First-principles data

DFT (PBEsol) run on MgHg2Te3 (magnesium mercury telluride) [Imm2] finished: elastic-constant Debye temperature T_D = 144.9 K
HSE06 hybrid DFT run on FeNb2S6 (iron niobium sulfide) [C2/m] (remark: doubtful: the cells may be in different spin or electronic states, so their differences needn't come from the stated change) finished: total magnetic moment per atom = 0.26 μB per atom
PET-OMat-S (machine-learned potential) run on TaIrNiZn intermetallic [I-4m2] finished: atomic volume = 14.2 A^3/atom
vdW-DF3-opt1 run on Li2NbVSe4 (lithium niobium vanadium selenide) [P-6m2] finished: computed VBM–CBM gap = 0.34 eV
HSE06 hybrid DFT run on In7N2PAs4 [Imm2], neutral P on the In site (site 5 of 7), 28-atom cell, from the pure elements (remark: doubtful: it includes the strain energy of another functional's geometry) finished: formation enthalpy = 0.65 eV
r2SCAN+rVV10 run on Mg2Cd3HgS6 [Cm], Bi substituting for S (next to 3 Cd and 1 Mg), 1 in 18 (remark: doubtful: it includes the strain energy of another functional's geometry) finished: ΔE_sub = 3.66 eV
DFT-LDA run on Nb2Te3 (niobium telluride) [C2/m], (100) facet, 18.6 Å film (remark: doubtful: it includes the strain energy of another functional's geometry) finished: surface energy γ = 0.24 J/m^2
r2SCAN meta-GGA run on Y6Sc4Al2PN11 [P1] finished: a-axis length = 6.612 Å, length of lattice vector b = 6.629 Å, unit cell dimension c = 7.751 Å
r2SCAN+D3(BJ)-ATM run on SnIn2GeP4 [Fmm2], neutral In on the Sn site, 32-atom cell finished: density of states within about 0.4 eV of the Fermi energy = 0.140 states/eV per atom
HISS run on CsFeGaF6 (cesium iron gallium fluoride) [P312], (11-20) facet, 8.1 Å film finished: total magnetic moment per atom = 0.44 μB per atom
r2SCAN meta-GGA run on SrPt2CuGa [I-4m2], (100) surface, 8.3 Å film finished: surface energy γ = 1.12 J/m^2
HSE12s run on Sc5PtIn4 [P4/mmm], (101) surface, 9.6 Å film finished: density of states within about 0.2 eV of the Fermi energy = 0.603 states/eV per atom